| Compound | Space group | System | Theory | Result |
|---|---|---|---|---|
| SrPdO3 | C222_1 | (110) face, terminated by Sr over O | r2SCAN meta-GGA | surface relaxation Δz of the outer Sr atoms (relative to the slab center, outward positive) -0.27 Å |
| TiTa3C4 | Pm-3m | (110) face, terminated by half a plane of Ta2C2 over TiTaC2 | r2SCAN meta-GGA | surface relaxation Δz of the outer Ta atoms (relative to the slab center, outward positive) -0.25 Å; surface relaxation Δz of the outer C atoms (relative to the slab center, outward positive) -0.06 Å |
| ordered MgTe0.2Se0.8 | I-4m2 | (001) face, terminated by half a plane of Te over Mg | r2SCAN+rVV10 | surface relaxation Δz of the outer Te atoms (relative to the slab center, outward positive) 0.22 Å |
| KBaFeO3 | Cmce | (010) face, terminated by K over O | r2SCAN+U | surface relaxation Δz of the outer K atoms (relative to the slab center, outward positive) -0.09 Å |
| Cr3Si-type Mo3Pt | - | (110) face, terminated by half a plane of Pt over Mo | r2SCAN meta-GGA | surface relaxation Δz of the outer Pt atoms (relative to the slab center, outward positive) -0.28 Å |
| Ho5Sb3 | P6_3/mcm | (0001) face, terminated by half a plane of Ho over Ho3Sb3 | r2SCAN+rVV10 | surface relaxation Δz of the outer Ho atoms (relative to the slab center, outward positive) -0.04 Å |
| CuAl | C2/m | (100) face, terminated by Al over Cu | r2SCAN meta-GGA | surface relaxation Δz of the outer Al atoms (relative to the slab center, outward positive) 0.09 Å |
| Tm(OH)2Cl | P2_1/m | (10-1) face, terminated by Cl (out of OCl) over Tm, O (out of OCl) and H | r2SCAN+rVV10 | surface relaxation Δz of the outer Cl atoms (relative to the slab center, outward positive) -0.04 Å |
| PdN2Se | Cmcm | (010) face, terminated by 2 N over Se | r2SCAN+rVV10 | surface relaxation Δz of the outer N atoms (relative to the slab center, outward positive) 0.00 Å |
| Zr2ZnN | Cmcm | (021) face, terminated by ZrZn over N | r2SCAN meta-GGA | surface relaxation Δz of the outer Zr atoms (relative to the slab center, outward positive) -0.02 Å; surface relaxation Δz of the outer Zn atoms (relative to the slab center, outward positive) -0.14 Å |
| rhombohedral antimony(III) iodide | R-3 | (10-14) face, terminated by I (out of SbI2) over half a plane of I, SbI (out of SbI2) and SbI2 | r2SCAN+rVV10 | surface relaxation Δz of the outer I atoms (relative to the slab center, outward positive) 0.04 Å |
| AlB2-type ytterbium diboride | - | (10-10) face, terminated by half a plane of Yb over B | r2SCAN meta-GGA | surface relaxation Δz of the outer Yb atoms (relative to the slab center, outward positive) 0.07 Å |